| Formula | Case | Method | Remark | Result |
|---|---|---|---|---|
| bare CoSi2(111), ending in a Si-Co-Si trilayer | surface Co atom (bonded to H and 7 Si; 0.5 Å below the adsorbate-free surface's top heavy atom) beside reacted SiH3(NEt2) (split into C4H12NSi (on Co and Si) and H (on Co and Si)), coverage 0.91 per nm² | r2SCAN ΔSCF on r2SCAN+rVV10 geometries | its lab check passed, but had no case like this; other products may be lower | core-level Co 2p3/2 binding-energy shift (relative to the substrate's own line) -0.08 eV; initial-state part of the Co 2p3/2 shift (relative to the substrate's own line) 0.06 eV; final-state (screening) part of the Co 2p3/2 shift (relative to the substrate's own line) -0.14 eV |
| uncovered (0001) face of cobalt | surface Co atom (bonded to 9 Co, and to F of the adsorbate; 0.1 Å above the adsorbate-free surface's top heavy atom; one of 3 alike) beside intact adsorbed MoF6, coverage 1.19 per nm² | PBEsol ΔSCF on r2SCAN+rVV10 geometries | its lab check passed, but had no case like this; at best metastable, as a reacted form is lower; about the mean of a spin-split line | core-level Co 2p3/2 binding-energy shift (relative to the substrate's own line) -0.17 eV |